{"formula": "BaNiO2", "sg": "No. 63", "xc": "r2SCAN+U", "heat of formation [eV per atom]": -2.01}
{"formula": "Ca3Sc5Al4", "sg": "No. 123", "xc": "GGA-PBEsol", "heat of formation [eV per atom]": -0.26}
{"formula": "Er2NiGe6", "sg": "No. 38", "xc": "r²SCAN", "heat of formation [eV per atom]": -0.53}
{"formula": "RbBr3", "sg": "No. 12", "xc": "r²SCAN", "heat of formation [eV per atom]": -1.03, "experiment": "RbBr3 (Pnma): formation enthalpy = -100 kcal/mol, or -1.084 eV/atom (298 K)"}
{"formula": "CaTe2Br", "sg": "No. 63", "xc": "r2SCAN+rVV10", "heat of formation [eV per atom]": -1.27}
{"formula": "LiFe3PdP12", "sg": "No. 148", "xc": "r²SCAN", "heat of formation [eV per atom]": -0.41}
{"formula": "Cu2WSe4", "sg": "No. 28", "xc": "r2SCAN+D4", "heat of formation [eV per atom]": -0.35}
{"formula": "PbS", "sg": "No. 141", "xc": "r2SCAN+rVV10", "heat of formation [eV per atom]": -0.65, "experiment": "PbS (Fm-3m): formation enthalpy = -100.4 kJ/mol (298 K)"}
{"formula": "KAlSn", "sg": "No. 194", "xc": "r²SCAN", "heat of formation [eV per atom]": -0.20}
{"formula": "SbTe2", "sg": "P-3m1", "xc": "vdW-DF3-opt2", "heat of formation [eV per atom]": -0.04}
{"formula": "AgTaO3", "sg": "No. 2", "xc": "r²SCAN", "heat of formation [eV per atom]": -2.19}
{"formula": "ordered Na0.5Li0.5N3", "sg": "No. 81", "xc": "r²SCAN", "heat of formation [eV per atom]": -0.10}